## clean Ru(0001), reaction RuO4 → RuO3* + O* at a full inhibitor layer of N,N-dimethylaniline (bound by PhNMe2 → C8H10N* + ½ H2; 1.9 per nm²), 1.57 nm² surface unit cell, gas-phase pressure of 10 Pa
transition-state theory on rev-vdW-DF2//r2SCAN+rVV10 results
remark: not checked against measurements; from a constrained structure, not a true saddle; its electronic state is in doubt; other bonds change too; the inhibitors move aside, over an unknown barrier; with estimated vibrations
base-10 logarithm of the per-site net rate in s⁻¹ at 150 °C, assuming no competing reactions: 4.3
base-10 logarithm of the per-site net rate in s⁻¹ at 250 °C, assuming no competing reactions: 4.3
base-10 logarithm of the per-site net rate in s⁻¹ at 350 °C, assuming no competing reactions: 4.2

## gas-phase reaction Zn(NEtMe)2 + H2S → Zn(NEtMe)(SH) + HNEtMe
PBE0-D3(BJ) results
remark: not checked against measurements; the reactants first form a complex; the barrier from the reactants' complex may be much higher
H_TS − ΣH(separated reactants) at 298 K, one step: -23.8 kJ/mol
Eyring activation entropy of one step at 298 K and 1 bar, with separated reactants as reference: -155 J/(mol K)